Simulation summary

Crystal	System	Theory	Remark	Dopant or impurity segregation energy, bulk Cu substitutional site as zero (negative if trapped) [eV]
Pd at the fcc Cu Σ5 (310)[001] symmetric tilt GB	Cu-site substitution at the loosest site, GB area per solute 0.81 nm²	DFT-r2SCAN	this method missed its lab check	-0.47